{"formula": "P63/mmc WSe2(0001) on R-3m Bi2Te2S(0001)", "xc": "r²SCAN+rVV10 with HSE06 band edges", "valence-band offset (WSe₂ minus Bi₂Te₂S) [eV]": 0.336, "conduction-band offset (WSe₂ minus Bi₂Te₂S) [eV]": 1.52}